Calculated properties

* MoPd5Ag2 (I4/mmm): PBEsol+DMFT largest lasting moment of a d shell in the paramagnet 0.749 μB, largest instantaneous moment of a d shell 1.982 μB, mass enhancement of the quasiparticles 1.341
* (1 1 0)-oriented WMnFeAl surface (F-43m), 6.2 Å film: PBEsol+DMFT largest lasting moment of a d shell in the paramagnet 2.141 μB, largest instantaneous moment of a d shell 2.744 μB
* W3VS7Se (P3m1): PBEsol+DMFT largest lasting moment of a d shell in the paramagnet 0.501 μB, largest instantaneous moment of a d shell 1.832 μB
* TiW3N4 (Imm2), neutral v(W) (site 1 of 2), 32-atom cell: PBEsol+DMFT largest lasting moment of a d shell in the paramagnet 0.042 μB, largest instantaneous moment of a d shell 1.436 μB